According to optB88-vdW on rev-vdW-DF2 geometries, an ordered monolayer of the amine C8H19N (R-NH2 → RNH2*, R = octyl) on unmodified RuO$_{2}$ (110) surface (5.1 molecules per nm², 2 per cell) (remark: not checked against measurements; r2SCAN+rVV10's magnetism here may be an artefact; without spin, though the layer may be magnetic) has a reaction energy per molecule (from the uncoated surface and the gas, negative if favourable) of -2.28 eV. According to r2SCAN ΔSCF on HSE06 geometries, an O atom (bonded to 2 Si at 1.65 to 1.67 Å with an angle of 143°; 2.4 Å from the defect's centre; 0.4 Å into the Si from the interface) at interstitial H (charge 0; spin moment 1 μB; at the interface) in a stack of Si$_{4}$O$_{5}$N$_{2}$/Si(001) stack (remark: atoms' shifts narrowly missed their lab check; one small model of the interface; the mean of any spin-split line; atoms move off their sites; includes this model's interface dipole) has a core-level O 1s binding-energy shift (relative to the mean line inside the amorphous Si4O5N2 without the defect) of -0.51 eV. At the ωB97M(2) with measured sublimation enthalpies level, the WOF$_{4}$ + HCOOH reaction WOF$_{4}$(g) + 3 HCOOH(g) → W(s) + 3 CO$_{2}$(g) + H$_{2}$O(g) + 4 HF(g) (remark: the same calculation in ωB97M-V missed its lab check) shows a reaction enthalpy at 298 K of 1.42 eV. According to HSE06 hybrid DFT, interstitial Co in Si2N2O [Cmc21] (in the lowest form on its migration path) (remark: a rival form or path lies close; the supercell may bias an open shell's anisotropy; not checked against measurements) has a lowest principal value of the elastic dipole (positive if it expands the crystal) (charge 0) of -5.1 eV, a middle principal value of the elastic dipole (positive if it expands the crystal) (charge 0) of -2.2 eV and a highest principal value of the elastic dipole (positive if it expands the crystal) (charge 0) of -1.4 eV. According to RPBE on r2SCAN geometries, an extra Nb atom in amorphous Ta50N32O18 (relaxed from the largest voids, mean over sites) (remark: the same calculation in r2SCAN missed its lab check; a learned potential made the glass; the glass settled further at some sites; single hops understate the barrier to diffusion) has a barrier of the easiest single hop of 0.83 eV and a solution energy at the easiest hop's saddle (against bulk Nb) of 1.61 eV. At the HSE06 on r2SCAN geometries level, a Zn atom (bonded to 4 O; 3.44 Å from the defect) at an O vacancy holding one H (charge +1; as H on metal; the missing O was bonded to 4 Zn; nearest metals Zn at 1.7 Å, Zn at 1.9 Å, Zn at 2.1 Å, Zn at 2.4 Å and Zn at 3.4 Å) in Ga-Zn-O in the amorphous phase (Ga:Zn at. ratio 1:2) (remark: such values missed their lab check; a learned potential made the glass) shows a quadrupole coupling C_Q of ⁶⁷Zn of 32.2 MHz. At the RPBE//rev-vdW-DF2 level, the reaction NiCp(NO)* → Ni(Cp)* + NO* on Ni/Si-terminated NiSi(111) precovered with 5.2 Cl per nm² (1.16 nm² cell) (remark: the layer rearranges into a higher form than its reference, and a lower one may exist; the search may have missed a lower arrangement of the layer) shows an energy of the transition state relative to the gas-phase reactant of 0.99 eV and an energy of the transition state less that on the clean surface, both relative to the gas of 2.00 eV. According to rev-vdW-DF2, the dissociation of adsorbed C2 into 2 C adatoms on Si-terminated Mo$_{5}$Si$_{3}$(110) (remark: not checked against measurements) has a reaction energy (each species adsorbed separately) of 0.05 eV.